DFT results

## Al3B4N7 (space group Cm), pressurized to 2 GPa
r²SCAN+rVV10 results
longest N bond length in the first coordination shell: 1.574 Å
relative volume variation: -4.943 %